Computed values

crystal & space group & case & functional & result \\
\hline
MgNiAs & Pnma & temperature: 1200 & PET-MAD & average linear CTE (300–1200 K, MD with a universal MLIP) 25.7 ppm/K; α$_{max}$ − α$_{min}$ among the a, b and c axes (300 K to 1200 K, uMLIP-MD) 22.0 ppm/K \\
Co$_3$OsSb$_{12}$ & R$\bar{3}$ & temperature: 1200 & PET-MAD & average linear CTE (300–1200 K, MD with a universal MLIP) 9.6 ppm/K; α$_{max}$ − α$_{min}$ among the a, b and c axes (300 K to 1200 K, uMLIP-MD) 1.3 ppm/K \\
InTa$_2$S$_4$ & Imm2 & temperature: 1200 & PET-MAD & average linear CTE (300–1200 K, MD with a universal MLIP) 18.8 ppm/K \\